First-principles data

[r2SCAN meta-GGA] hexagonal La2O3 in #164, F_i center (remark: the guest may have taken a host atom's site): d_min(F–La), q = +1 = 2.45 Å